Ti4Hg2Zn3 (I4/mmm) by r2SCAN -> bulk modulus 105 GPa